Calculated properties

Formula & Space group & System & Theory & Remark & Result \\
\hline
an extra N atom in amorphous Ru70Ta30 & - & in one cell, at the highest saddle of the easiest endless path, with nearby atoms Ru 1.97, Ru 2.00, Ru 2.01, Ru 2.09, Ta 2.13, Ta 2.59 Å away & r2SCAN & a learned potential made the glass & Bader charge on N -1.21 e; N partial volume (approx.) 6.5 Å3; maximum atomic displacement in the host (occurring for Ta) 0.32 Å \\
beta-trisilicon tetranitride & #176 & Hf-P pair (Hf$_{Si}$–P$_{Si}$), charge -3 & r2SCAN & - & atoms-in-molecules (AIM) charge of one nitrogen atom 2.9 Å from the defect's center -2.15 e; 2-atom average of the N net atomic charge (Bader) at 3.4 Å from the defect center -2.30 e; atoms-in-molecules (AIM) charge of one nitrogen atom 3.5 Å from the defect's center -2.23 e; atoms-in-molecules (AIM) charge of one silicon atom 3.6 Å from the defect's center 3.08 e; atoms-in-molecules (AIM) charge of one silicon atom 3.7 Å from the defect's center 3.08 e; atoms-in-molecules (AIM) charge of one silicon atom 3.9 Å from the defect's center 3.07 e \\
α-gallium mononitride & - & Al-Al pair (Al$_{Ga}$–Al$_{Ga}$), charge 0 & r2SCAN & - & atoms-in-molecules (AIM) charge of one nitrogen atom 1.1 Å from the defect's center -2.00 e; atoms-in-molecules (AIM) charge of one nitrogen atom 2.1 Å from the defect's center -1.81 e; 2-atom average of the N net atomic charge (Bader) at 2.5 Å from the defect center -1.81 e; 4-atom average of the Ga net atomic charge (Bader) at 2.7 Å from the defect center 1.61 e; atoms-in-molecules (AIM) charge of one nitrogen atom 3.0 Å from the defect's center -1.81 e; atoms-in-molecules (AIM) charge of one nitrogen atom 3.1 Å from the defect's center -1.81 e \\
non-crystalline HfO$_{2}$ carrying 6.7 OH per nm² of surface & - & N atom (bonded to 2 C and Al) of intact adsorbed Al(NMe2)3, coverage 0.84 per nm² & r²SCAN on r²SCAN+rVV10 geometries & one small patch, and a learned potential made the glass; at best metastable, as a reacted form is lower & atoms-in-molecules (AIM) charge on N in the ground state -1.47 e; N Bader charge (core-hole state, incl. hole charge) -1.30 e; ΔN$_{Bader}$ of the adsorbate (core-hole state minus ground state, overestimates charge transfer) 0.12 \\
bare Ta(110) & - & N atom (in C6H18HfN3; bonded to 2 C and Hf) of the adsorbed product of the step Hf(NMe2)4 → Hf(NMe2)3* + NMe2*, coverage 0.81 per nm² & r²SCAN on r²SCAN+rVV10 geometries & the product may have lower forms; the hole is probably overscreened in this small cell; a charge-transfer final state, so the main line may lie higher & N Bader charge (core-hole state, incl. hole charge) -1.20 e; ΔN$_{Bader}$ of the adsorbate (core-hole state minus ground state, overestimates charge transfer) 0.82 \\
AlN(10-10), with one NH2 on each top Al and one H on each top N & - & N atom (in C2H8AlN2; bonded to H, N and Al; accepting 2 H bonds from N, donating an H bond to N) of the adsorbed product of the step N-AlEt2* + N2H4 → N-AlEt(NHNH2)* + C2H6 (earlier: AlEt3 monomer binds at N-H and loses Et as C2H6), coverage 1.08 per nm² & r²SCAN on r²SCAN+rVV10 geometries & the product may have lower forms & atoms-in-molecules (AIM) charge on N in the ground state -1.17 e; N Bader charge (core-hole state, incl. hole charge) -1.03 e; ΔN$_{Bader}$ of the adsorbate (core-hole state minus ground state, overestimates charge transfer) 0.19 \\
h-boron nitride & - & C-N pair (C$_{B}$–N$_{B}$), at the measured lattice, charge -1, atom: N with 1 C at 1.28 Å and 1 B at 1.44 Å, 1.3 Å from the defect & r2SCAN & - & QTAIM atomic charge of N in the ground state -1.63 e; N Bader charge variation ΔQ with respect to the perfect lattice 0.59 e \\
adsorbate-free hexagonal La$_{2}$O$_{3}$(0001) & - & N atom (bonded to 2 O and La of the surface) of reacted NF3 (split into NO (with O from the slab, on La and O) and 3 × F (on La)), coverage 0.83 per nm² & r²SCAN on r²SCAN+rVV10 geometries & other products may be lower; a little less sure, as it converged slowly & N Bader charge (core-hole state, incl. hole charge) 0.05 e; ΔN$_{Bader}$ of the adsorbate (core-hole state minus ground state, overestimates charge transfer) 1.45 \\
clean (0001) surface of cobalt & - & N atom (bonded to 3 C; one of 2 alike) of intact adsorbed 1,3-dimethylimidazol-2-ylidene, coverage 1.19 per nm² & r²SCAN on r²SCAN+rVV10 geometries & the hole is probably overscreened in this small cell & N Bader charge (core-hole state, incl. hole charge) -1.22 e; ΔN$_{Bader}$ of the adsorbate (core-hole state minus ground state, overestimates charge transfer) 0.70 \\
θ-TaN(0001), with a full layer of NH in the places of the next N & - & surface N atom (bonded to H and 3 Ta, and to Ta of the adsorbate; 0.1 Å above the adsorbate-free surface's top heavy atom; one of 2 alike) beside the adsorbed product of the step N-TaCl4* + H → N-TaCl3* + HCl (earlier: TaCl5 binds at N-H and loses Cl as HCl), coverage 1.12 per nm² & r²SCAN on r²SCAN+rVV10 geometries & an idealized termination; the program warned about the relaxation's electronic state; the product may have lower forms & atoms-in-molecules (AIM) charge on N in the ground state -1.56 e; N Bader charge (core-hole state, incl. hole charge) -1.38 e \\
non-crystalline InGaZnO$_{4}$ carrying 6.9 OH per nm² of surface & - & N atom (in C8H19N2OW; bonded to C and W, and to Ga of the surface) of the adsorbed product of the step O-W(NtBu)2(NMe2)* + H2O → O-W(NtBu)2(OH)* + HNMe2 (earlier: W(NtBu)2(NMe2)2 binds at O-H and loses NMe2 as HNMe2), coverage 0.86 per nm² & r²SCAN on r²SCAN+rVV10 geometries & one small patch, and a learned potential made the glass; the surface is metastable, as it has a lower form; the product may have lower forms & atoms-in-molecules (AIM) charge on N in the ground state -1.30 e; N Bader charge (core-hole state, incl. hole charge) -1.19 e; ΔN$_{Bader}$ of the adsorbate (core-hole state minus ground state, overestimates charge transfer) 0.32 \\
hydroxylated monoclinic ZrO$_{2}$ ($\bar{1}$11) facet with 4.5 μ-OH groups per nm² & - & N atom (bonded to H, N and C; donating an H bond to O) of intact adsorbed benzotriazole, coverage 0.75 per nm² & r²SCAN on r²SCAN+rVV10 geometries & at best metastable, as a reacted form is lower; a bond of the surface opens & atoms-in-molecules (AIM) charge on N in the ground state -0.85 e; N Bader charge (core-hole state, incl. hole charge) -0.91 e; ΔN$_{Bader}$ of the adsorbate (core-hole state minus ground state, overestimates charge transfer) 0.15 \\